DFT results

Crystal  System  Functional  Remark  Isotropic ²⁹Si hyperfine coupling a [MHz]  Axial ²⁹Si hyperfine coupling b (A∥ = a + 2b) [MHz]
4H-SiC  sulfur incorporated on the carbon sublattice, 4H polytype, charge +1, spin 1/2, on the hexagonal site of C, about Cs symmetry, nucleus: Si with 4 C at 1.87 to 1.89 Å, 3.12 Å from the atom with the most spin, mean of 2 alike  PBEsol on HSE06 geometries  rough, as it's sensitive to the k-mesh; the isotropic part lacks core polarization  -22.9  -1.32
Si  platinum on a lattice site complexed with antimony on a lattice site, charge 0, spin 1/2, about Cs symmetry, nucleus: Si with 3 Si at 2.33 to 2.35 Å and 1 Sb at 2.53 Å, 4.07 Å from the atom with the most spin  DD-PBE0 on HSE06 geometries  the isotropic part lacks core polarization  -14.0  -4.02